Q: What does SCAN give for GaYScN3 (P3m1)?
A: The hole effective mass mh* harmonically averaged over directions is 0.665 mₑ.